First-principles data

FeGa4 (P4/mmm) by MS1 (remark: doubtful) → atomic volume 17 Å³ per atom
WMoS2Se2 (P-6m2, #187) by GFN1-xTB (tight binding) (remark: doubtful: it relaxed to a cell whose proportions differ from the given one's by over 8%) → effective mass of electrons 0.83 mₑ
Mn2GeIn (P4/mmm, #123) by HSE06 hybrid DFT → electronic DOS in a window of about ±0.2 eV centered on the Fermi energy 0.357 states/eV per atom, degree of spin polarisation around EF -16.62 %, largest single-site spin moment (m_max) 3.419 μ_B
C14H6Br2O2 (P-1, #2), at 8 GPa by rVV10 (remark: doubtful) → reciprocal of the direction-averaged inverse hole effective mass 3.374 mₑ
BiSbSeTe2 (R3m, #160) by vdW-DF-cx → calculated bandgap energy 0.2 eV
Cu2HgSnTe4 (Ama2, #40) by HSE06 hybrid DFT → E_form -0.3 eV/atom
alpha-WO3 (P4/ncc, #130), +3.6% uniaxial strain along [100] by optB88-vdW → reciprocal of the direction-averaged inverse hole effective mass 1.585 mₑ
Zr6GaP2 (P-62m, #189), +3% biaxial strain in the (0001) plane, other dimensions held by r2SCAN meta-GGA → average nearest-neighbor distance 2.817 angstrom, shortest Ga–X distance (X in the first shell) 2.717 angstrom, maximum first-shell bond length around gallium 3.090 angstrom
TiMo2S8 (P-3m1, #164), at 1 GPa by B1WC → calculated Eg^dir 0.770 eV
W5Al (C2/m, #12) by SCAN → calculated bandgap energy 0.0 eV
Na5NpO6 (C2/m, #12), +2.25% biaxial strain in the (100) plane, other dimensions held by r2SCAN meta-GGA → energy relative to the unstrained structure 5.527 meV per atom, average in-plane stress (tensile positive) 2.903 GPa
InGa4Sb5 (Cm, #8) by MACE-MPA-0 (machine-learned potential) → shear modulus (VRH average) 23.73 GPa, Young's modulus E in the Hill approximation 60.97 GPa, Poisson's ratio (Voigt–Reuss–Hill average) 0.284, empirical Vickers hardness estimate 3.584 GPa, longitudinal wave speed cL in a polycrystal 3.830 km/s, transverse elastic wave velocity in the polycrystal 2.102 km/s
C24H10F24N10Co2 (P-1, #2) by rVV10 → lowest optical phonon frequency at Γ (imaginary shown as negative) 29.41 cm^-1
Ni6PtPd (Fm-3m, #225) by v2-sregTM → electronic DOS in a window of about ±0.2 eV centered on the Fermi energy 1.234 states/eV per atom, degree of spin polarisation around EF -75.07 %, largest single-site spin moment (m_max) 0.711 μ_B
ZrNi2Si3 (I4/mmm) by MACE-MPA-0 (machine-learned potential) → atomic volume 14 Å³ per atom
wolframite-type ScTaO4 by G0W0+BSE → binding energy of the lowest Q = 0 exciton 0.686 eV, first bright exciton energy EX 5.945 eV, n at 589 nm including e–h interaction 2.202
Y6As5S (C2/m, #12), +3% biaxial strain in the (001) plane by DFT (PBEsol) → electronic DOS in a window of about ±0.4 eV centered on the Fermi energy 0.177 states/eV per atom, energy relative to the unstrained structure 18.13 meV per atom, average in-plane stress (tensile positive) 4.177 GPa
Nb3Mo5 (P4/mmm, #123) by PET-OMAD-S (machine-learned potential) → shear modulus (VRH average) 76.24 GPa, Young's modulus E in the Hill approximation 204.9 GPa, stiffness matrix element C11 366.7 GPa, stiffness matrix element C12 145.6 GPa, stiffness matrix element C13 145.3 GPa, stiffness matrix element C33 357.5 GPa
Zr3Hf3GeSi2 (P-62m, #189) by PET-OMat-S (machine-learned potential) → E_form -0.7 eV/atom
C32H22O2 (P21/c, #14) by DFT-LDA → reciprocal of the direction-averaged inverse hole effective mass 0.902 mₑ
Ga5Al2As3Sb4 (R3m, #160) by r2SCAN meta-GGA → E_form -0.3 eV/atom
Ru2NiAl (P4/mmm, #123) by PET-OMat-S (machine-learned potential) (remark: without LO-TO splitting) → top zone-centre optical mode 350 cm^-1
SiO2 (Ama2, #40) by mBJ (remark: doubtful) → reciprocal of the direction-averaged inverse hole effective mass 4.410 mₑ
alpha-KrF2 by HSE06+D3 → calculated bandgap energy 5.4 eV